{"compound": "P at the coincidence interface of Ir(111) with N-terminated TiN(111)", "system": "one solute atom per 1.02 nm², matched at 16:13 surface cells, rotated by 13.9°, TiN strained by 0.8% and 0.8%", "method": "r²SCAN", "remark": "not checked against measurements; an idealized interface, with no sites tried inside the TiN", "ΔE_seg^s, bulk Ir substitutional site → Ir fracture surface (negative if segregation is favored) [eV]": -2.97}
{"compound": "Th-doped Σ7 (321)[1̄11] symmetric tilt grain boundary in fcc Ir", "system": "1 solute atom per 0.83 nm²", "method": "r²SCAN", "remark": "not checked against measurements", "surface segregation energy from a substitutional site in bulk Ir, solute left at its as-cleaved site (negative if bound) [eV]": -4.95}
{"compound": "F at the coincidence interface of Ir(111) with Si-terminated 3C-SiC(111)", "system": "one solute atom per 0.77 nm², matched at 4:3 surface cells, rotated by 30°, SiC strained by 1.9% and 1.9%", "method": "r²SCAN", "remark": "not checked against measurements; an idealized interface, with no sites tried inside the SiC; the conductor would break within itself first; includes a transfer of charge that parted faces wouldn't have", "free-surface segregation energy of a solute from a substitutional site in bulk Ir to the SiC fracture surface (negative if bound) [eV]": -7.47}
{"compound": "Cl at the Ir(111)/Ti(0001) coincidence interface", "system": "interfacial solute density of one atom per 1.02 nm², 16:13 surface cells in coincidence at 13.9°, titanium layer strained by 2.7% and 2.7%", "method": "r²SCAN", "remark": "not checked against measurements; an idealized interface, with no sites tried inside the Ti; the interface's composition is only metastable; a lower structure may exist; a lower, rearranged form isn't counted; the conductor would break within itself first", "impurity segregation energy at the cleaved Ti surface with respect to a substitutional site in the Ir bulk (negative values favour segregation) [eV]": -8.34}